Crystal, Space group, System, Functional, Remark, Result
cubic V-Ir compound VIr₃, Pm-3m, "(311) surface plane, 5.7 Å film", HSE06 hybrid DFT, -, calculated electronic band gap 0.0 eV
monoclinic Hf₂Te₃Se₃, Pm, -, r2SCAN+D3(BJ), doubtful, average DOS within approximately ±0.4 eV of the Fermi level 0.190 states/eV per atom
3R-copper(I) gallium oxide, -, "niobium on the gallium site (NbGa), 14.3% Nb", HSE06 hybrid DFT, "doubtful: differences from other cells or methods may come from unequal k-meshes, smearings or other settings", largest on-site spin moment 1.142 μB
orthorhombic Ca-Co-Ga compound CaCoGa₄, Cmcm, -, r2SCAN meta-GGA, -, average DOS within approximately ±0.4 eV of the Fermi level 0.486 states/eV per atom